Computed values

- PbAu₄SiP₄ in No. 38: LDA (remark: doubtful: the cell and its end members may not have kept one structure) mixing enthalpy with respect to Cmcm Au₂PbP₂ and Cmcm Au₂SiP₂ -13.25 meV atom⁻¹